LDA+U predicts that AlFeBi2O6 [R3] (+3% axial strain along [0001] at fixed cross-section) has a magnetization M of 0.5 μB per atom. MACE-MPA-0+D3(BJ) (machine-learned potential) gives Zn2CdMg3O6 [P3m1] a Hill-averaged shear modulus GH of 37.06 GPa, a Young's modulus (Voigt–Reuss–Hill average) of 100.7 GPa, an elastic constant C11 of 174.3 GPa, an elastic constant C12 of 101.0 GPa, an elastic constant C13 of 79.90 GPa and an elastic constant C33 of 201.6 GPa. PBEsol predicts that ScInSi2O7 [C2] has a ρ_calc of 4.197 g cm⁻³, a mean distance to the closest neighbouring atom of 1.720 Å, a lattice constant a of 6.571 Å, a lattice constant b of 8.582 Å, a c-axis lattice parameter of 4.717 Å and a β (conventional cell) of 102.7 °. HSE06 gives a 2D sheet of Sb2OS2 (εyy = +4.8%, other strain components zero, y in-plane and ⊥ shortest lattice vector) an electron affinity χ of 3.2 eV. PBE predicts that Mg2GeSiN4 [Pc] (under uniaxial strain of -1.5% in the [010] direction) has an electron effective mass of 0.30 m_e. MACE-MPA-0 (machine-learned potential) predicts that HfZrGe2O8 [I-4] (-1.5% biaxial strain in the (001) plane) has a mean atomic volume of 11 Å3/atom. PBE gives a 2D sheet of InS a min. optical phonon freq. at Γ (imag. as negative) of 42.84 cm-1. LDA gives V5P4Br4 [Cm] a N(E) within ~0.4 eV of EF of 0.533 states/eV per atom. r²SCAN gives argutite (GeO2) (biaxially strained by +2.4% in the (001) plane, cell otherwise fixed) (remark: without LO-TO splitting) a highest Γ-point phonon frequency of 797 cm-1. In the lab, unstrained GeO2 (rutile, P42/mnm) shows a highest zone-centre phonon of 870 cm⁻¹ (single crystal, B2g, Raman). LDA gives CuSrOS [Pm] (under uniaxial strain of -1% in the [100] direction) a computed bandgap of 0.0 eV. PBEsol predicts that CuPtV2Sc2 [P4/mmm] (4 GPa) has a relative volume variation of -2.900 %. rigid-ion Morse (force field) gives TiZrBa2O6 [P4/mmm] (under uniaxial strain of -1% in the [110] direction) a mean atomic volume of 14 Å3/atom.